* TiCuAl in Amm2, spin polarization neglected: DFT-r2SCAN shear modulus 84 GPa, Young's modulus 209 GPa
* RbAg<sub>2</sub>SbTe<sub>3</sub> in Cm: r²SCAN+rVV10 shear modulus 13.9 GPa, Young's modulus 36.4 GPa
* Ge3O4F4 in Pm: r²SCAN+rVV10 shear modulus 30 GPa, Young's modulus 74.7 GPa
* hexagonal molybdenum phosphide: DFT-PBE shear modulus 136 GPa, Young's modulus 338 GPa